Simulation summary

LiPbAs [R-3m] was studied in r2SCAN+rVV10, where its E_form equals -0.4 eV per atom.
Within r2SCAN+U, BaLaCoTaO6 [Cm] is found to have a density of states effective mass for electrons of 4.6 m_e, a N_c at 300 K of 2.5e+20 cm⁻³, an energy separation to the next conduction band of the same spin of 0.57 eV, a m_h* of 5.0 m_e, a hole DOS mass m_dh of 7.7 m_e and an effective density of states in the valence band at 300 K of 5.3e+20 cm⁻³.
Hf5P2Te4 [R-3m, #166] was studied in r2SCAN+rVV10, where its cell volume per atom equals 23 Å³/atom.
Sr2Ca2Sb2O [I4/mmm] was studied in HSE06, where its computed minimum direct band gap equals 1.53 eV, its computed band-gap energy (incl. SOC) equals 1.23 eV and its computed minimum direct band gap with spin-orbit coupling equals 1.32 eV.
Within r2SCAN, NbWIrPt [Pmmm, #47] is found to have a cell volume per atom of 15 Å³/atom.
Within r2SCAN, Sc2Ni2Sn [P4/mbm, #127] is found to have a B_0 of 112 GPa.
Within r2SCAN, ZrCuZn [P-62m, #189] is found to have an imaginary dielectric function ε_2 (interband only) at 3 eV of 9.1 and an imaginary dielectric function ε_2 (interband only) at 5 eV of 9.5.
ZrGeTeSe3 [Cmc21] was studied in r2SCAN+rVV10, where its elastic constant C44 equals 11.9 GPa, its elastic constant C55 equals 21.0 GPa and its elastic constant C66 equals 14.3 GPa.
Within r2SCAN+rVV10, Na2ZnHf2Se6 [C2/m] is found to have a m*_h,b of 0.50 m_e, an effective hole mass parallel to a of 0.50 m_e and a m_h* (⊥ ab plane) of 9.2 m_e.
ZrCrGe2 [Pbam, #55] was studied in r2SCAN (remark: metallic, and in good metals electrons carry most of the heat), where its ratio of bulk modulus to shear modulus equals 1.28, its v_l equals 5.61 km/s, its speed of sound (transverse waves) equals 3.47 km/s, its average sound velocity equals 3.83 km/s, its Debye temperature equals 447 K and its minimum lattice thermal conductivity equals 1.1 W/(m K).
MgHfIrAl [F-43m] was studied in r2SCAN, where its B_0 equals 157 GPa.
Ca4AcO(BO3)3 [Cm, #8] was studied in r2SCAN + spin-orbit coupling, where its spin splitting ΔE_VB equals 3 meV, its valence-band spin-splitting strength α_v equals 0.09 eV Å and its spin splitting of the conduction band equals 0.00 meV.
CoAgZn6 [P4/mmm, #123] was studied in r2SCAN, where its average Bader volume of Co equals 13.3 Å³, its average Bader volume of Ag equals 17.3 Å³ and its average Bader volume of Zn equals 13.2 Å³.
Within r2SCAN+U, Ni3(PO4)(P2O7) [P2_1/c, #14] is found to have an average Bader volume of Ni of 8.6 Å³, an average Bader volume of P of 2.9 Å³ and an average Bader volume of O of 14.1 Å³.
Within r2SCAN, Ta6FeRu [I4/mmm] is found to have a Drude plasma frequency of 4.34 eV, a root-mean-square Fermi velocity of 5.11 ×10⁵ m/s, a resistivity–mean free path product (ρλ) of 14.8 ×10⁻¹⁶ Ω m², a smallest intraband plasma frequency of 3.33 eV, a largest principal plasma frequency of 4.76 eV and an electrical resistivity times electron mean free path (ρ·λ) for transport along the best axis of 12.4 ×10⁻¹⁶ Ω m².
Within r2SCAN, Cu2Ag2Au7 [Imm2, #44] is found to have an average interband ε₂ between 800 and 2500 nm of 32.
Ruddlesden-Popper NaYTiO4 [Pbcm, #57] was studied in r2SCAN, where its energy separation ΔE to the next valence band equals 0.04 eV.
Na2CeSbSe4 [P2/m, #10] was studied in r2SCAN+rVV10, where its VB1–VB2 splitting in the spin channel of the VBM equals 0.94 eV and its energy offset to the valence-band maximum of the other spin channel equals 0.95 eV.
Mn3AlC [Pm-3m, #221] was studied in r2SCAN, where its B_0 equals 118 GPa.
Within r2SCAN+rVV10, C25H31O2Rh [P1, #1] is found to have an E_hull of 138 meV per atom, a cohesive energy of the solid of 4.81 eV per atom and a density of 1.57 g/cm³.
Within r2SCAN, BaCoNiAs2 [I-4m2, #119] (remark: metallic, and in good metals electrons carry most of the heat) is found to have a ratio of bulk modulus to shear modulus of 1.90, a v_l of 4.28 km/s, a speed of sound (transverse waves) of 2.38 km/s, an average sound velocity of 2.65 km/s, a Debye temperature of 291 K and a minimum lattice thermal conductivity of 0.68 W/(m K).
Within r2SCAN, Mg9AgIn2 [P4/mmm] is found to have a ħω_p (intraband, unscreened) of 6.76 eV, a minimum Drude plasma frequency over polarization directions of 6.32 eV, a lowest plasmon energy of 11.02 eV, a plasmonic figure of merit −ε′/ε″ at 633 nm of 2.3, a solar absorptivity of the opaque material of 15 % and a luminous transmittance of a 10 nm thick film of 22 %.
AuOF [R-3] was studied in r2SCAN, where its in-plane (ab) hole effective mass equals 7.9 m_e and its hole effective mass along c equals 7.2 m_e.
Gd4Si2O7Se3 [I4_1/amd, #141] was studied in r2SCAN, where its number of 2p electrons per oxygen atom in filled states equals 5.0, its occupied O 2p band center relative to the valence band maximum equals -4.92 eV, its number of 4p electrons per selenium atom in filled states equals 4.7 and its occupied Se 4p band center relative to the valence band maximum equals -1.75 eV.